Q: What does HSE06+D3 give for KBiB$_2$O$_6$ [R-3]?
A: The net moment is 0.00 μB/atom.

Task: estimate the r2SCAN result for AuCO$_3$ [Cmcm].
Answer: net moment 0.00 μB/atom

Q: What does r2SCAN give for IrNi$_4$N [Cmmm]?
A: The net moment is 0.00 μB/atom.

Q: What does HSE06 give for LaScB$_2$O$_6$ [R-3]?
A: The net moment is 0.00 μB/atom.

Task: estimate the r²SCAN+U result for V$_{13}$O$_{16}$ [I-42m].
Answer: net moment 0.08 μB/atom

Task: estimate the r2SCAN result for Ir$_4$Na$_3$O$_{12}$ [P1].
Answer: net moment 0.00 μB/atom

Task: estimate the r²SCAN+rVV10 result for Sc$_3$S$_4$ [R-3m].
Answer: net moment 0.00 μB/atom

Q: What does r²SCAN+rVV10 give for PdSr$_2$O$_3$ [Immm]?
A: The net moment is 0.00 μB/atom.

Q: What does r2SCAN give for La$_3$BC$_2$O [Cmcm]?
A: The net moment is 0.00 μB/atom.

Q: What does r²SCAN+D4 give for HgN$_2$O$_6$ [P4$_2$/nmc]?
A: The net moment is 0.00 μB/atom.

Task: estimate the r²SCAN+rVV10 result for AuCs$_2$ [R3m] (remark: the magnetic order is undecided).
Answer: net moment 0.17 μB/atom

Q: What does r2SCAN give for Ti$_9$O$_2$N$_4$ [P-3c1]?
A: The net moment is 0.00 μB/atom.

Q: What does r2SCAN give for Nb$_{15}$MnLaBa$_7$O$_{48}$ [P1] (remark: the magnetic order is undecided)?
A: The net moment is 0.04 μB/atom.

Q: What does HSE06 give for MgCs$_2$SiS$_4$ [P2/c]?
A: The net moment is 0.00 μB/atom.

Task: estimate the r2SCAN result for TiRhLaPbO$_6$ [Pc].
Answer: net moment 0.00 μB/atom

Task: estimate the r²SCAN+rVV10 result for TaY$_2$NaRb$_4$O$_8$ [Cmce].
Answer: net moment 0.00 μB/atom